DFT results

With r2SCAN, we obtain for an O atom (bonded to 1 In, 1 Ga and 1 Zn; 2.82 Å from the defect) at an O vacancy holding one H (charge +1; as H on metal; the missing O was bonded to 2 In, 1 Ga and 1 Zn; nearest metals Ga at 2.0 Å, In at 2.0 Å, In at 2.5 Å, Zn at 2.8 Å and Zn at 3.5 Å) in low-density a-InGaZnO4 (ρ = 4.75 g/cm³) (remark: not checked against measurements; a learned potential made the glass; without the cell's charged background, about 0.2 eV higher per unit of positive charge; with the core hole its sign may differ) an initial-state ΔBE(O 1s) vs. the O mean in the defect-free film of 0.26 eV and an initial-state oxygen 1s core-electron binding energy minus that of the same atom without the defect of 0.17 eV.